Simulation summary

| formula | symmetry | case | theory | remark | result |
|---|---|---|---|---|---|
| amorphous In-Ga-Zn-O (In:Ga:Zn = 1:1:2) | - | Ga atom (bonded to 4 O; 3.43 Å from the defect) at an O vacancy holding two H (charge 0; as two H on metals; the missing O was bonded to 1 Ga and 2 Zn; nearest metals Ga at 1.9 Å, Zn at 1.9 Å, Zn at 2.1 Å, Zn at 3.1 Å and Ga at 3.3 Å) | DFT (r2SCAN) | such values missed their lab check; a learned potential made the glass; the sign means little, as η is near 1 | nuclear quadrupole coupling constant C_Q of ⁷¹Ga -17.8 MHz; electric field gradient asymmetry parameter 0.90 |
| unpassivated Si(111)-2×2 with adatoms and rest atoms | - | etch step CH3F(g) → CH3 (on 1 Si) + F (on 1 Si) (CH3F breaking its C-F bond), 1.54 nm² supercell | RPBE//r²SCAN+rVV10 | not checked against measurements | initial-state adsorption energy E_ads (negative values indicate binding) 0.09 eV; ΔE from the separated reactants to the product -3.25 eV |
| dissociation of adsorbed Ir(CH2CCH2)(CO)3 to adsorbed Ir(CO)3 and CH2CCH2 on the Ir(111) surface with CH3C preadsorbed at a coverage of 6.2 nm⁻² | - | supercell area of 1.61 nm² | harmonic transition-state theory on optB88-vdW//rev-vdW-DF2 | the same calculation in rev-vdW-DF2 missed its lab check on clean surfaces' barriers | log10 of the site-normalized backward rate constant in s⁻¹ at unit coverages, 300 °C 4.8 |
| (2×1) Ge(001) with H termination everywhere else | - | band of the rock of GeH3 bonded to Ge (4 modes per cell) at the reacting site after the step Ge2H6(g) → GeH3* + GeH3* (at the two atoms of one dimer (bare Ge and bare Ge)), 2.6 nm² surface cell | DFT (PBEsol) | the product may have lower forms | harmonic vibrational frequency (intensity-weighted average) 430 1/cm |
| gas-phase protolysis Si(CH3)3(N(CH3)2) + CH3CH2OH → Si(CH3)2(N(CH3)2)(OCH2CH3) + CH4 | - | - | transition-state theory with Eckart tunneling on PBE0-D3(BJ)//ωB97X-D3(BJ) | the same calculation in ωB97M-V missed its lab check on rates | log₁₀ of the second-order rate constant (cm³ molecule⁻¹ s⁻¹) in the infinite-pressure limit at 100 °C -39.8; log₁₀ of the second-order rate constant (cm³ molecule⁻¹ s⁻¹) in the infinite-pressure limit at 200 °C -34.7; log₁₀ of the second-order rate constant (cm³ molecule⁻¹ s⁻¹) in the infinite-pressure limit at 300 °C -31.4; log₁₀ of the second-order rate constant (cm³ molecule⁻¹ s⁻¹) in the infinite-pressure limit at 400 °C -29.0 |
| C | Fd-3m | Be on C's site next to Sn on C's site, charge +1, spin 1/2, about Cs symmetry, nucleus: C with 3 C at 1.50 to 1.52 Å and 1 Sn at 2.00 Å, with the most spin, mean of 2 alike | PBEsol on HSE06 geometries | - | carbon-13 contact hyperfine coupling 16.3 MHz; anisotropic ¹³C HFC A_aniso (A∥ = A_iso + 2A_aniso) 17.2 MHz; N↑ − N↓ in the atom's Voronoi cell 0.142 electrons |
| Al(CH3)2 adsorbed on the mixed aluminum/cobalt-terminated (110) face of CoAl already covered with 3.3 CH2CHCH2 species per square nanometer | - | supercell area of 0.91 nm² | optB88-vdW//rev-vdW-DF2 | the same calculation in rev-vdW-DF2 missed its lab check on clean surfaces; an adsorbed state may be short-lived | adsorption energy relative to that on the clean surface (positive = destabilized) 0.00 eV |
| gaseous Ge(vinyl)2 | - | name: divinylgermanium | binary-encounter-Bethe (BEB) theory on G0W0 levels//ωB97X-D3(BJ) | not checked against measurements | 70 eV total electron ionisation (EI) cross-section 14.7 Å²; 100 eV total electron ionisation (EI) cross-section 13.9 Å²; 200 eV total electron ionisation (EI) cross-section 10.6 Å²; 500 eV total electron ionisation (EI) cross-section 6.01 Å²; 1000 eV total electron ionisation (EI) cross-section 3.59 Å² |
| clean Rh(111) | - | band of the Rh-O stretch of O bonded to Mo and Rh (2 modes per cell) at the reacting site before the step MoO2Cl* → MoO2* + Cl* (earlier: MoO2Cl2 dissociates at its bond to Cl), 1.0 nm² surface cell | rev-vdW-DF2 | not checked against measurements | surface-normal component of the infrared intensity per cell 3.5 km/mol |
| amorphous indium-zinc oxide (2:1 In:Zn) | - | 11 O atoms (those within 4 Å of the defect) at an O vacancy (charge +2; the missing O was bonded to 3 In and 1 Zn; nearest metals Zn at 2.1 Å, In at 2.4 Å, In at 2.5 Å, In at 3.0 Å and Zn at 3.7 Å) | DFT (r2SCAN) | not checked against measurements; a learned potential made the glass; includes a lasting rearrangement of the glass; without the cell's charged background, about 0.2 eV higher per unit of positive charge | initial-state contribution to the mean oxygen 1s binding-energy shift from the same atoms in the absence of the defect 0.02 eV |
| aqueous GaCl2(H2O)-OGa(OH)2(H2O) + HF + H3O⁺ reaction (Ga–O cleavage, Ga2O3 cluster model) | - | 1 M pre-complexed etchant, +3 explicit H2O, new metal-ligand bond forms first | r²SCAN-D4/SMD//B3LYP-D4 | this method missed its lab check; includes the metal's uptake of water; the metal may hold too few waters; forms with a further bridge, which can be much lower, were left out | Gibbs free energy of the reactant complex relative to the separated reactants at 25 °C -52.9 kJ/mol; ΔG‡(TS1) vs. separated reactants (Ga–F formation, 25 °C) -33.6 kJ/mol; relative Gibbs energy ΔG of the intermediate (bond uncleaved, incoming non-water group bound to the metal, 25 °C, separated reactants as zero) -46.0 kJ/mol; G(product complex) − G(separated reactants) at 25 °C -40.4 kJ/mol |
| fivefold-coordinated site on ScF3(100) | - | ligand transfer F* + AlCl(CH3)2 → Cl* + AlF(CH3)2, which hands Cl to a top Sc atom (originally bonded to 5 F; already with 1 Cl in place of as many F), 1.62 nm² supercell | RPBE//r²SCAN+rVV10 | not checked against measurements | energy of the lowest-energy bound state located relative to the separated reactants -1.05 eV |
| reaction Ru(hfac)2(CO)2* → Ru(hfac)(CO)2* + hfac* on Ru(0001) precovered with 15.7 Zn per nm² | - | 1.59 nm² cell, hfac: hexafluoroacetylacetonate | r²SCAN+rVV10//rev-vdW-DF2 | the same calculation in rev-vdW-DF2 missed its lab check on clean surfaces' barriers; DFT didn't follow the whole path | activation energy from the adsorbed reactant 1.01 eV; TS energy vs. gas-phase reactant 0.37 eV |
| w-AlN | - | Zn on the Al site next to Ge on the Al site, charge -1, spin 1/2, about C1 symmetry, nucleus: N with 3 Al at 1.86 to 1.88 Å and 1 Ge at 1.99 Å, 1.99 Å from the atom with the most spin | hybrid DFT (HSE06) | this charge is never the stable one | isotropic part of the nitrogen-14 hyperfine tensor 74.8 MHz; ¹⁴N dipolar HFCC A_dip (A∥ = A_iso + 2A_dip) 6.31 MHz; ¹⁴N quadrupole coupling constant e²qQ/h 1.28 MHz; asymmetry parameter η 0.32; N↑ − N↓ in the atom's Voronoi cell 0.144 electrons; s-projected spin magnetization within the atom's PAW sphere 0.024 electrons |
| gaseous VI2 | - | name: vanadium diiodide | binary-encounter-Bethe (BEB) theory on Hartree-Fock orbitals with an ωB97M-V threshold | not checked against measurements; its ionization threshold is unsure | 10 eV total electron ionisation (EI) cross-section 0.0720 Å²; 12 eV total electron ionisation (EI) cross-section 1.66 Å²; 15 eV total electron ionisation (EI) cross-section 4.58 Å²; 20 eV total electron ionisation (EI) cross-section 8.20 Å²; 30 eV total electron ionisation (EI) cross-section 12.0 Å² |
| hydroxylated α-Al2O3(1-102) with 4.1 terminal and 4.1 bridging OH per nm² | - | ordered monolayer of the silanetriol C4H12O3Si (O-H* + R-Si(OH)3 → O-Si(OH)2R* + H2O, R = butyl), coverage 4.11 molecules nm⁻², 1 per surface cell | rev-vdW-DF2 | the silanes aren't cross-linked | total number of gauche linkages in the tails 0 per cell; average number of bonds anchoring the adsorbate to the surface 2 per molecule; Si–O adsorption bond length (Si of the molecule, O of the surface) 1.64 Å; O–Al adsorption bond length (O of the molecule, Al of the surface) 1.92 Å |
| Ta substituting for Hf near the a-HfO2/a-SiO2 interface | - | interface 2, depth 0.1 Å into a-HfO2, 7 oxygen neighbors | DFT (r2SCAN) | one site in one model; one charge is only metastable; the glass itself may hold the carrier; includes a wider rearrangement of the stack; not converged with the cell's size; the same calculation in HSE06 missed its lab check | thermodynamic charge-state transition energy (-3/-4) measured from the valence band top of amorphous HfO2 4.62 eV |
| hafnium zirconium oxide (HfZrO4) | Pc, monoclinic | Zr vacancy defect next to an O vacancy defect, O site, CN = 2 Hf + 1 Zr, ⟨d⟩ = 2.11 Å, M = 0 μB (q = +2) and 1 μB (q = +1), metastable geometry for q = +2 | DFT (r2SCAN) | a lower electronic state was found; one charge would lose its carrier to a band; the host also self-traps holes; such energies were too low in their lab check | optical ionization energy (vertical) for hole detrapping from charge +2 1.35 eV |
| (Ca, Hf)-codoped w-GaN with Ca on 16.7% and Hf on 16.7% of cation sites | - | (0001) epitaxial film, 0% biaxial strain, alloy modeled by one Ga32Ca8Hf8N48 SQS, polarization reversal of 48 formula units along the lowest path found without constraints | DFT (r2SCAN) | not checked against measurements | ferroelectric switching barrier 77.4 meV per formula unit |
| reaction [As(H3SiO4)(OH)2](aq) ⇌ [As(H2SiO4)(OH)2]⁻(aq) + H⁺(aq) | - | ligand, in any protonation state: silicate | r²SCAN-D4/SMD//B3LYP-D4 with no outer waters and a literature proton hydration energy | the same calculation in ωB97M-V/SMD missed its lab check; the method's mean absolute error on like measurements is 4.0 log units | pKa value at 25 °C 11.2 |
| amorphous indium-zinc oxide (1:1 In:Zn) | - | Zn atom (bonded to 4 O; 3.75 Å from the defect) at interstitial H (charge -1; as H on metal; nearest metals Zn at 1.6 Å, Zn at 1.7 Å, In at 3.3 Å, Zn at 3.5 Å and In at 3.6 Å) | LAK on r²SCAN geometries | such values missed their lab check; a learned potential made the glass; usually not the lowest form at this charge | ⁶⁷Zn NMR quadrupolar coupling parameter C_Q 17.9 MHz |
| tantalum nitride (Ta2N) | P-31m, trigonal | Br at an interstitial site, HBr/H2 atmosphere at 1 bar per gas, in the absence of compound formation | DFT (r2SCAN) | not checked against measurements; the lowest interstitial has a host atom off its site, which may take a high barrier to reach; in the undisturbed crystal it would dissolve less, bind to vacancies more strongly and perhaps move faster; the small cell strains the interstitial, raising its energy | log₁₀ solubility of Br (Br/host atomic ratio) at 100 °C -115.8; log₁₀ solubility of Br (Br/host atomic ratio) at 400 °C -66.6; log₁₀ solubility of Br (Br/host atomic ratio) at 800 °C -43.7 |
| α-cristobalite SiO2(101) with 4.9 single silanols per nm² | - | band of the bend of CH bonded to two C and Hf (the 5th highest in wavenumber of 6 such; 2 modes per cell) at the reacting site before the step O-Hf(C5H5)(NMe2)(OH)* + H2O → O-Hf(C5H5)(OH)2* + HNMe2 (earlier: HfCp(NMe2)3 binds at O-H and loses NMe2 as HNMe2, then H2O replaces the grafted group's NMe2 with OH, releasing HNMe2), 1.6 nm² cell | rev-vdW-DF2 | such values missed their lab check in r2SCAN+rVV10 | harmonic vibrational frequency (intensity-weighted average) 891 1/cm |
| SiH3(NiPr2) adsorbed on a free monolayer of h-BN | - | coverage 0.74 per nm², intact | rev-vdW-DF2//r²SCAN+rVV10 | not checked against measurements | binding energy to the surface (negative if bound) -0.49 eV |
| F-terminated m-ZrO2(-111) (18.0 F nm⁻²) | - | ligand transfer F* + NbCl5 → Cl* + NbFCl4, which hands Cl to a top Zr atom (originally bonded to 5 F and 3 O), 1.33 nm² supercell | rev-vdW-DF2//r²SCAN+rVV10 | not checked against measurements; the starting site has a lower form; the surface is metastable, as it has a lower form | initial-state adsorption energy E_ads (negative values indicate binding) -0.57 eV; energy of the adsorbed products relative to the separated reactants, before desorption -0.10 eV; overall reaction energy for the lowest-energy surface structure found, separated reactants to separated products 0.18 eV |
| monoclinic HfO2 | P21/c | In on Hf's site next to Lu on Hf's site, net spin 0 μB at charge 0 and 1 μB at charge -1 | DFT (r2SCAN) | one charge is never the lowest (negative U); the host also self-traps holes; such energies were too low in their lab check | optical ionization energy (vertical) for hole detrapping from charge 0 4.55 eV |
| bixbyite In2O3 | Ia-3 | interstitial N, net spin 1 μB at charge +4 and 0 μB at charge +3, in a metastable form at charge +3 | DD-r²SCAN | the same atoms are lower as another defect; the carrier changes its orbital on the way; the host also self-traps holes; such barriers missed their lab check, and real ones can be far lower | nonradiative hole capture barrier in the Marcus approximation, charge state +3 before capture 0.12 eV |
| the gas-phase protolysis Ta(CH3O)2(OH)3 + H2O → Ta(CH3O)(OH)4 + CH3OH | - | - | transition-state theory with Eckart tunneling on ωB97M-V//ωB97X-D3(BJ) | this method missed its lab check on rates; overstated, as the saddle lies below the reactants | decadic logarithm of the fraction of reactive collisions in the infinite-pressure limit at 100 °C -4.0; decadic logarithm of the fraction of reactive collisions in the infinite-pressure limit at 200 °C -4.1; decadic logarithm of the fraction of reactive collisions in the infinite-pressure limit at 300 °C -4.2; decadic logarithm of the fraction of reactive collisions in the infinite-pressure limit at 400 °C -4.2 |
| a-In-Ga-Zn-O (In:Ga:Zn = 1:1:4) containing an H_i defect | - | 156-atom model no. 6 | r²SCAN + transition-state theory | a learned potential made the glass; the activation energy is too high, to judge by measurements | Arrhenius pre-exponential of the diffusivity as log10(D0 in cm²/s), q = +1, T = 100–400 °C -0.7 |
| β-Si3N4(10-10) with 4.5 NH2 and 4.5 NH per nm² | - | etch step (*N)2SiF2 + HCl(g) → (*N)SiClF2 + *NH (HCl breaking the Si-N back bond; once the site has reacted with 1 HF), 1.32 nm² cell | rev-vdW-DF2//r²SCAN+rVV10 | not checked against measurements; other bonds change too | reaction energy from separated reactants to product at the most favorable site found -0.56 eV |
| tetragonal PbTiO3(001) thin film (space group P4mm) with rhodium (001) top and bottom electrodes shorted together | - | 16 cation planes thick, ending in TiO2 below and PbO above, fcc Rh strained to fit the film, abrupt single-domain model, polarized away from the top interface | r²SCAN+rVV10 | not checked against measurements; carriers spilled into the film in r2SCAN+rVV10, so barriers and fields reflect a pinned band edge, not the interface | zero-field polarization Pz of the local structure in the middle of the film 65.3 μC/cm²; electric flux density D at mid-thickness of the film 62.7 μC/cm² |
| clean La2O3(0001) (hexagonal polymorph) | - | etch step COF2(g) → COF (on 1 La and 1 O) + F (on 3 La), with the surface's La-O formed (COF2 breaking its C-F bond), cell area 1.20 nm² | r²SCAN+rVV10 | the path starts from an adduct; the saddle covers only a later part of the step | ZPE(TS) − ZPE(adsorbed reactant) -0.01 eV |